DFT results

Task: estimate the rev-vdW-DF2 result for WOCl₄* → WCl₄* + O* on the Si-terminated tetragonal WSi₂(112) surface (remark: the surface itself rearranges; a lower path, on which other bonds change too, may exist; a reactant or product has no intact minimum).
Answer: W-O bond length in the transition state (breaking bond) 2.21 Å, abs(ν_imag) at the TS, rigid slab 114 cm⁻¹, net atomic Bader charges summed over the adsorbate in the transition state -2.49 e and zero-point energy correction to the forward activation energy -0.03 eV

Q: What does rev-vdW-DF2 give for the O-transfer step from adsorbed WOF₃ to the W(110) surface, WOF₃* → WF₃* + O* (remark: the barrier may be too low, as DFT didn't follow the whole path)?
A: The W-O bond length in the transition state (breaking bond) is 2.79 Å, the abs(ν_imag) at the TS, rigid slab is 26 cm⁻¹, the net atomic Bader charges summed over the adsorbate in the transition state is -1.63 e and the zero-point energy correction to the forward activation energy is -0.02 eV.